Simulation summary

[PBEsol] hydroxylated α-cristobalite SiO2(101) (single silanols, 4.9 OH/nm²), band of the O-H stretch of hydrogen-bonded OH bonded to Mo (one mode per cell) at the reacting site after the step O-MoCl3(OH)* + H2O → O-MoCl2(OH)2* + HCl (earlier: MoCl5 binds at O-H and loses Cl as HCl, then H2O replaces the grafted group's Cl with OH, releasing HCl), simulation cell of 1.6 nm² (remark: such values missed their lab check in r2SCAN+rVV10; the product may have lower forms): harmonic frequency = 2653 1/cm
[HSE06] alpha-Al2O3 (space group R-3c), Hf on Al's site next to Mg on Al's site, charge +1, spin 1/2, about C1 symmetry, nucleus: Al with 6 O at 1.85 to 1.95 Å, 3.28 Å from the atom with the most spin (remark: the isotropic part lacks core polarization): aluminum-27 A-tensor principal value closest to zero = -7.79 MHz, intermediate-magnitude principal value of the ²⁷Al hyperfine tensor = -9.47 MHz, largest-magnitude principal value of the ²⁷Al hyperfine tensor = -9.96 MHz
[r2SCAN] amorphous-phase InGaZnO4, O atom (neighbours Ga at 1.85 Å (which has 4 O), Zn at 2.01 Å (2 O), In at 2.11 Å (5 O); 3.26 Å from the defect) at an O vacancy with one H 2.2 Å away (charge -1; as H on metal; the missing O was bonded to 1 Ga and 2 Zn; the metals nearest to the vacant site are Zn at 1.6 Å, Ga at 1.7 Å, Zn at 1.7 Å, Zn at 2.7 Å and Zn at 3.3 Å) (remark: not checked against measurements; a learned potential made the glass; it may ionize in a larger cell; metals trap two of the electrons, and in HSE06 such forms are almost never as stable as charge +1; without the cell's charged background, about 0.2 eV higher per unit of positive charge; with the core hole its sign may differ): O 1s binding energy shift without final-state effects, relative to the O average in the defect-free film = -0.02 eV, O 1s BE shift (initial state only, same atom, defective minus pristine) = -0.91 eV
[LDA on r2SCAN+rVV10 geometries] a shorted capacitor of polar (Pca21) Hf0.5Zr0.5O2 (001) between HfN(110) electrodes, 8 cation planes thick, ordered alloy, rock-salt HfN strained to fit the film, abrupt single-domain model, polarization counted from cubic fluorite (remark: the same calculation in r2SCAN+rVV10 missed its lab check; the electrode is strained by up to 5.1%; a band edge may be pinned at the Fermi level; electrons in the film probably pin an interface's barrier; includes any change in the interface's bonding): n-type SBH difference between polarization states (away from minus toward the electrode) = 0.50 eV